- Ta2TiC3 (Pmmm), neutral Ta-on-Ti antisite, 48-atom cell, from the pure elements: hybrid DFT (HSE06) (remark: doubtful: it includes the strain energy of another functional's geometry) E_f 0.74 eV
- CuIn5Se8 (C2), neutral In vacancy defect (Vac_In) (site 2 of 4), 28-atom simulation cell: WC (remark: doubtful: the moment doesn't fit the electron count, so bands are partly filled on this k-mesh) net μ_spin per cell 0.500 Bohr magnetons, max. atomic spin moment ms 0.061 Bohr magnetons
- Ag2Ba3Sn2, (001)-oriented film, thickness: approx. 8 Å, indexing: ordered cell, substitution: In for outermost Sn: rMS-RPBEl average DOS within approximately ±0.2 eV of the Fermi level 1.177 states/eV per atom
- Ga2Te3 (gallium(III) telluride) (I41md), Ti incorporated on the Ga sublattice (Ti_Ga), 1 out of 12: AM05 net μ_spin per cell 1 Bohr magnetons, max. atomic spin moment ms 0.832 Bohr magnetons